DFT results

formula  symmetry  system  theory  result
ordered Sc0.5In0.5N  P4/mmm  -2% uniaxial strain along [110]  SevenNet-l3i5+D3(BJ) (machine-learned potential)  energy relative to the unstrained structure 4.695 meV atom⁻¹; applied uniaxial stress (σ > 0 for tension) -6.431 GPa
BaPbZr2O6  P4/mmm  +0.5% biaxial strain in the (001) plane  PET-OMAD-S (machine-learned potential)  energy relative to the unstrained structure 0.764 meV atom⁻¹; direction-averaged in-plane stress σip (positive for tension) 1.682 GPa
NbTl3S2Se2  Fmm2  -2.4% biaxial strain in the (001) plane  PBEsol  energy relative to the unstrained structure 6.368 meV atom⁻¹; direction-averaged in-plane stress σip (positive for tension) -1.471 GPa
AuTe2I  Pmma  -1.6% uniaxial strain along [010]  PBEsol  energy relative to the unstrained structure 1.810 meV atom⁻¹; applied uniaxial stress (σ > 0 for tension) -1.253 GPa
MnFe3  C2/m  +2% biaxial strain in the (001) plane  MEAM (force field)  energy relative to the unstrained structure 3.992 meV atom⁻¹; direction-averaged in-plane stress σip (positive for tension) 2.290 GPa
ordered Ge0.75Si0.25  P3m1  -1% uniaxial strain along [0001]  LDA  energy relative to the unstrained structure 1.243 meV atom⁻¹; applied uniaxial stress (σ > 0 for tension) -1.890 GPa
AlBN2  P3m1  +1.5% shear strain between [1-100] and [11-20]  PBE  energy relative to the unstrained structure 0.734 meV atom⁻¹; shear stress 1.869 GPa
M'-TaYO4  P2/c  +2% uniaxial strain along [001]  PET-OMAD-S (machine-learned potential)  energy relative to the unstrained structure 3.447 meV atom⁻¹; applied uniaxial stress (σ > 0 for tension) 4.576 GPa